Q: What does r2SCAN on HSE06 geometries give for Be_Si-Ti_Si in 4H-SiC (4H polytype, charge 0, spin 1, on the hexagonal site of Si and the quasi-cubic site of Si, about Cs symmetry, nucleus: Be with 4 C at 1.79 to 2.05 Å, part of the defect, 2.04 Å from the atom with the most spin)?
A: The isotropic ⁹Be hyperfine coupling a is 5.01 MHz, the axial ⁹Be hyperfine coupling b (A∥ = a + 2b) is 0.65 MHz, the quadrupole coupling eQVzz/h of ⁹Be is -1.20 MHz and the net spin on the atom (in its Voronoi cell) is 0.096 electrons.

Q: What does HSE06 ΔSCF on r2SCAN+rVV10 geometries give for a C atom (bonded to 3 H and C; one of 2 alike) of intact adsorbed AlMe2(OiPr) on HfO2(-111) (monoclinic, clean surface) (adsorbed at a surface density of 0.76 × 10¹⁴ per cm²) (remark: not checked against measurements)?
A: The core-level C 1s binding-energy shift (relative to C bonded to 3 H and C in gaseous AlMe2(OiPr)) is -0.36 eV.

Q: What does HSE06//r2SCAN+rVV10 give for the reaction I(g) → I(surface) on initially clean Ge(100)-p(2×2) with buckled dimers after adsorption of 1.6 I atoms per nm² (simulation cell with a 1.28 nm² cross-section parallel to the surface) (remark: r2SCAN+rVV10 missed its lab check on metals)?
A: The mean reaction energy (from zero up to this coverage) is -2.52 eV.

Task: estimate the DD-r2SCAN result for Fe on Ge's site in rutile GeO2 (space group P42/mnm) (net spin 4 μB at charge 0 and 5 μB at charge -1, in a metastable form at charge 0).
Answer: mass-weighted displacement ΔQ between the charge states (0/-1) 1.23 amu^½ Å and largest displacement of an atom between the charge states (0/-1) 0.10 Å

Task: estimate the PBEsol ΔSCF on r2SCAN+rVV10 geometries result for a surface Ru atom (bonded to O and 9 Ru, and to Zn of the adsorbate; 1.2 Å below the adsorbate-free surface's top heavy atom) beside intact adsorbed ZnMe2 on O-precovered Ru(0001) (0.25 ML, hcp sites, 2×2) (adsorbed at a surface density of 0.99 × 10¹⁴ per cm²) (remark: its lab check passed, but had no case like this; at best metastable, as a reacted form is lower).
Answer: core-level Ru 3d5/2 binding energy (from the Fermi level, calibrated to one measured line) 279.98 eV and core-level Ru 3d5/2 binding-energy shift (relative to the substrate's own line) -0.02 eV

Task: estimate the r2SCAN on HSE06 geometries result for vanadium substituting for lanthanum in hexagonal La2O3 (space group P-3m1, no. 164) (charge +1, spin 1/2, about Cs symmetry, nucleus: V with 4 O at 1.77 to 1.86 Å, part of the defect and with the most spin).
Answer: net spin on the atom (in its Voronoi cell) 0.931 electrons

Task: estimate the r2SCAN meta-GGA result for an O dangling bond (backed by one Ge) near the interface of GeO2 on Ge(110) (1.8 Å into the amorphous GeO2 from interface 1, total charge 0, reaction: O-H → bare O + H in a nearby bond) (remark: one path at one site in one model; not checked against measurements).
Answer: forward barrier 2.86 eV, reverse barrier 0.83 eV and reaction energy (final less initial state) 2.02 eV

Q: What does transition-state theory on rev-vdW-DF2 with r2SCAN+rVV10's prefactor give for one Sb atom adsorbed on bare NiSi(010) (Pnma, b < a and b < c) (remark: the same calculation in r2SCAN+rVV10 missed its lab check on barriers; probably depends on the cell's size; the thin slab distorts; the surface is metastable, as it has a lower form)?
A: The rate per path of hopping in the easiest direction (25 °C) is 34000 s⁻¹, the rate per path of hopping in the easiest direction (100 °C) is 1.3e+06 s⁻¹, the rate per path of hopping in the easiest direction (250 °C) is 8.1e+07 s⁻¹ and the rate per path of hopping in the easiest direction (400 °C) is 8e+08 s⁻¹.

Q: What does DD-PBE0 on HSE06 geometries give for Zn_Ga-Vac_O in monoclinic InGaZnO4 (space group P2/m, no. 10) (Ga and Zn ordered in rows, charge 0, spin 1/2, on the O site with 2 Ga and 2 Zn at a mean 1.99 Å, about Cs symmetry, nucleus: In with 6 O at 2.15 to 2.23 Å, 3.56 Å from the atom with the most spin, mean of 2 alike) (remark: this charge is never the stable one; the isotropic part lacks core polarization)?
A: The isotropic ¹¹⁵In hyperfine coupling a is 62.3 MHz and the axial ¹¹⁵In hyperfine coupling b (A∥ = a + 2b) is 1.21 MHz.

Task: estimate the ωB97X-D3(BJ) result for the gas-phase reaction ZnCl2 + (CH3)2NNH2 → Zn(CH3N(CH3)NH)Cl + HCl.
Answer: Zn-Cl distance (reacting bond in the first reactant) 2.08 Å, Zn-Cl Mayer bond order (reacting bond in the first reactant) 1.10, Hirshfeld charge on the Zn in the first reactant 0.56 e, H-N distance (reacting bond in the second reactant) 1.01 Å and H-N Mayer bond order (reacting bond in the second reactant) 0.99

Q: What does HSE06 hybrid DFT give for substitutional Zn on an Si site near the amorphous SiO2/amorphous InGaZnO4 interface (d = 1.0 Å from interface 1 into a-SiO2, local coordination 4 × O) (remark: one site in one model; a metastable level; not converged with the cell's size; this method missed its lab check; includes rebonding)?
A: The vertical level above valence band of amorphous InGaZnO4 (charge -1 to -2) is 2.92 eV, the relaxation energy after the vertical transition (charge -1 to -2) is 1.73 eV and the mass-weighted displacement ΔQ between the charge states (-1/-2) is 10.0 amu^½ Å.

Q: What does ωB97M-V//ωB97X-D3(BJ) give for the gas-phase dissociative ionization e⁻ + NbCl5(NHMe2) → NbCl4(NHMe2)⁺ + Cl + 2 e⁻ (remark: not checked against measurements)?
A: The thermochemical threshold energy at 0 K is 10.13 eV.

Q: What does HSE06 on r2SCAN+rVV10 geometries give for the AbC BcA-stacked PtSSe/PtSe2 heterobilayer with PtSSe on top, ordered S-Pt-Se from the bottom (stacking listed bottom to top, anions in uppercase, layers strained to a common in-plane lattice constant) (remark: not checked against measurements)?
A: The theoretical band gap is 1.33 eV.

Q: What does G0W0@ωB97X-D3(BJ)//ωB97X-D3(BJ) give for gaseous Mo(CO)(CNMe) (name: carbonyl(methyl isocyanide)molybdenum) (remark: not checked against measurements; a ground state's spin is unsure)?
A: The binding energy of occupied level 13 (counted from the highest, with levels of like energy grouped) is 16.8 eV, the binding energy of occupied level 14 (counted from the highest, with levels of like energy grouped) is 17.6 eV, the binding energy of occupied level 15 (counted from the highest, with levels of like energy grouped) is 23.8 eV, the binding energy of occupied level 16 (counted from the highest, with levels of like energy grouped) is 28.8 eV and the binding energy of occupied level 17 (counted from the highest, with levels of like energy grouped) is 32.0 eV.

Task: estimate the HSE06 on r2SCAN+rVV10 geometries result for a (110)-oriented SrTiO3/SrHfO3 perovskite superlattice (alternating 2 and 2 cation planes, zero stress) (remark: not checked against measurements).
Answer: energy relative to 0.5 perovskite SrTiO3 + 0.5 perovskite SrHfO3 68.9 meV per formula unit

Task: estimate the r2SCAN+rVV10 result for the etch step (*N)2(*NH)SiH + H2O(g) → (*N)2SiH(OH)···*NH2 (H2O adding across the Si-N back bond (to *NH)) on β-Si3N4(0001) with 6.0 NH2 and 6.0 NH per nm² (1.50 nm² cell).
Answer: zero-point correction to the activation barrier (from the adsorbed state) -0.10 eV and zero-point correction to the adsorption energy before reaction 0.11 eV

Task: estimate the RPBE ΔSCF on r2SCAN+rVV10 geometries result for an In atom (in CH3In; bonded to C, and to 3 Pt of the surface) of reacted InMe3 (split into CH3In (on Pt) and 2 × CH3 (on Pt)) on pristine platinum (111) substrate (adsorbed at a surface density of 0.94 × 10¹⁴ per cm²) (remark: its lab check passed, but had no case like this; its calibration, in a metal, may not carry over; other products may be lower).
Answer: core-level In 3d5/2 binding energy (from the Fermi level, calibrated to one measured line) 443.90 eV

Task: estimate the DD-RSH-CAM result for Au on Zn's site in MgZn3Se4 (space group P-43m) (an ordered alloy) (remark: a lower state may be missing; a further charge may be stable; this method missed its lab check).
Answer: highest stable charge 1 e and lowest stable charge -1 e

Q: What does HSE06 on r2SCAN geometries give for an O atom (bonded to 3 Ga; 3.66 Å from the defect) at an O vacancy holding two H (charge 0; as two H on metals; the missing O was bonded to 3 Ga; nearest metals Ga at 1.7 Å, Ga at 1.9 Å, Ga at 2.1 Å, Zn at 2.9 Å and Ga at 3.0 Å) in Ga-Zn-O in the amorphous phase (Ga:Zn at. ratio 5:1) (remark: such values missed their lab check; a learned potential made the glass)?
A: The quadrupole coupling C_Q of ¹⁷O is 5.05 MHz.

Task: estimate the r2SCAN meta-GGA result for F bound to the N vacancy in tetragonal Ti2CN (space group I4_1/amd, no. 141) (fluorine with 6 Ti in its first coordination shell).
Answer: shortest F-Ti distance 2.30 Å and distance of F from the nearest ideal N site (a vacated one) 0.00 Å

Task: estimate the DFT-LDA result for a (001)-oriented SrTiO3/SrZrO3 perovskite superlattice (2/2 layers, relaxed at zero stress, Pmc2₁, referred to pseudocubic axes, a ≤ b) (remark: not checked against measurements; omits the quantum motion that keeps real SrTiO3 non-polar).
Answer: mean polar displacement of Ti along a 0.121 Å, mean polar displacement of Ti along b 0.121 Å and mean polar displacement of Ti along c 0.000 Å

Task: estimate the r2SCAN+rVV10 result for the band of the Si-H stretch of SiH bonded to four Mo (one mode per cell) at the reacting site after the step SiH3* → SiH2* + H* (earlier: SiH4 dissociates at its bond to H) on pristine Mo(110) slab (cell covering 1.1 square nanometres) (remark: not checked against measurements; the product may have lower forms).
Answer: infrared intensity (per cell, field normal to the surface) 34 km/mol

Task: estimate the transition-state theory on rev-vdW-DF2//r2SCAN+rVV10 result for the reaction GaCl3(g) → GaCl2* + Cl* (dissociative adsorption) at two atoms of one trimer (bare As and bare As) on (2×2) reconstruction of clean InAs(111)B (cell cross-section 1.92 nm² parallel to the surface) (remark: r2SCAN+rVV10 missed its lab check on barriers).
Answer: log10 of the rate of crossing the barrier in s⁻¹ (from the gas at 1 Torr, per free site, 400 °C) -0.9, log10 of the rate of crossing the barrier in s⁻¹ (from the gas at 1 Torr, per free site, 550 °C) -0.4, log10 of the rate of crossing the barrier in s⁻¹ (from the gas at 1 Torr, per free site, 700 °C) 0.1, log10 of the rate constant of crossing the barrier in s⁻¹ (from the adsorbed state, 400 °C) 4.1, log10 of the rate constant of crossing the barrier in s⁻¹ (from the adsorbed state, 550 °C) 5.8 and log10 of the rate constant of crossing the barrier in s⁻¹ (from the adsorbed state, 700 °C) 6.9

Task: estimate the r2SCAN meta-GGA result for the P-4m2 phase of InAlP2 with tin substituted for 6.25% of its aluminum atoms (6.8×10²⁰ dopants per cm³) (neutral dopants arranged periodically in an ordered alloy, fixed undoped r2SCAN cell, without spin-orbit interaction) (remark: not checked against measurements; its carriers are neither clearly free nor bound).
Answer: theoretical change in the band gap on doping (between the host-like band edges) -0.007 eV

Task: estimate the r2SCAN meta-GGA result for substitutional Ta on the Ir sublattice at an anti-phase boundary on (110) in cubic IrAl (space group Pm-3m, no. 221) (R = 1/2[1-11], after in-plane sliding away from the ideal structure).
Answer: distance from Ta to its nearest atom (on the site nearest the fault plane) 2.652 Å, Bader charge of Ta (far from the fault) -0.31 e, distance from Ta to its nearest atom (far from the fault) 2.652 Å and relaxation volume (far from the fault) 6.0 Å³

Q: What does r2SCAN ΔSCF on r2SCAN+rVV10 geometries give for a surface Al atom (bonded to 3 O, and to C of the adsorbate; 0.3 Å below the adsorbate-free surface's top heavy atom) beside intact adsorbed CO on bare a-Al2O3 surface (adsorbed at a surface density of 0.90 × 10¹⁴ per cm²) (remark: one small patch, and a learned potential made the glass; its calibration, in a metal, may not carry over)?
A: The core-level Al 2p3/2 binding energy (from the vacuum level of the adsorbate-free surface, calibrated to one measured line) is 79.77 eV.

Q: What does LAK with a full core hole on r2SCAN geometries give for an O atom (of a hydroxyl; neighbours Zn at 2.05 Å (which has 4 O), Zn at 2.10 Å (5 O), In at 2.30 Å (6 O); H at 0.969 Å; 0.97 Å from the defect) at interstitial H (charge +1; as a hydroxyl; nearest metals Zn at 2.4 Å, Zn at 2.5 Å, Zn at 2.6 Å, Zn at 2.7 Å and In at 2.7 Å) in In-Zn-O in the amorphous phase (In:Zn at. ratio 1:2) (remark: such values missed their lab check; a learned potential made the glass)?
A: The shift of the onset of the O K-edge absorption (relative to the same atom without the defect) is 1.84 eV and the shift of the centroid of the O K-edge absorption (relative to the same atom without the defect) is 0.92 eV.

Q: What does RPBE give for hydrogen interfacial diffusion at the coincidence-lattice interface of Ir(111) against Si3N4(0001) in its β phase (25:3 lattice match, 30° rotation, strains of 3.2% and 3.2% in Si3N4) (remark: the same calculation in r2SCAN missed its lab check; an idealized interface; some host atoms leave their sites in the lowest form)?
A: The activation energy including any defect formation (along [-101]) is 1.26 eV, the activation energy including any defect formation (along [1-21]) is 1.26 eV, the activation energy in the easiest direction minus the bulk's is 0.95 eV and the activation energy in the easiest direction minus the bulk's, plus the segregation energy is -0.94 eV.

Q: What does r2SCAN meta-GGA give for a Zn atom (bonded to 4 O; 3.14 Å from the defect) at interstitial H (charge -1; as a hydroxyl; nearest metals Ga at 2.5 Å, Zn at 2.5 Å, In at 3.0 Å, In at 3.0 Å and Ga at 3.0 Å) in amorphous In-Ga-Zn oxide (In:Ga:Zn = 1:3:6) (remark: such values missed their lab check; a learned potential made the glass; it may ionize in a larger cell; metals trap two of the electrons, and in HSE06 such forms are almost never as stable as charge +1)?
A: The quadrupole coupling C_Q of ⁶⁷Zn is 12.8 MHz and the field-gradient asymmetry η is 0.80.

Task: estimate the ωB97M-V//ωB97X-D3(BJ) result for the gas-phase dissociative electron attachment e⁻ + Zr(NHMe)(NMe2)3 → Zr(NHMe)(NMe2)2⁻ (rearranged) + NMe2 (remark: not checked against measurements).
Answer: thermochemical threshold energy at 0 K 3.66 eV

Q: What does HSE06 on r2SCAN geometries give for an In atom (bonded to 6 O; to 5 O without the defect; 2.60 Å from the defect) at interstitial H (charge -1; as a hydroxyl; nearest metals Zn at 2.5 Å, In at 2.6 Å, In at 2.6 Å, Zn at 2.7 Å and In at 2.9 Å) in In-Zn-O in the amorphous phase (In:Zn at. ratio 2:1) (remark: such values missed their lab check, which had only other elements; a learned potential made the glass; it may ionize in a larger cell; metals trap two of the electrons, and in HSE06 such forms are almost never as stable as charge +1; includes a lasting rearrangement of the glass)?
A: The quadrupole coupling C_Q of ¹¹⁵In is -55 MHz.

Task: estimate the rev-vdW-DF2 result for an ordered monolayer of the silanetriol C18H40O3Si (O-H* + R-Si(OH)3 → O-Si(OH)2R* + H2O, R = octadecyl) on Si(111), with one OH on each top Si atom (3.13 molecules per nm², 2 per cell) (remark: this kind of calculation missed its lab check; such tilts were far too large; the silanes aren't cross-linked).
Answer: mean tilt of the tails from the surface normal 57 degrees